Calculated properties

At the LDA level, ScInAl2N4 (No. 6) (remark: doubtful) shows a hole mass (harmonic mean over directions) of 1.421 m_e.
According to PBEsol, CaZrO3 (No. 156) (remark: doubtful) has a hole mass (harmonic mean over directions) of 2.373 m_e.